Calculated properties

Sr3IBr5 (Cmmm) was studied in r2SCAN+rVV10, where its field gradient Vzz (I) equals -12.3 ×10²¹ V/m², its field gradient's asymmetry (I) equals 0.85, its quadrupole coupling size (I) equals 205 MHz and its highest NQR line (I) equals 55.6 MHz.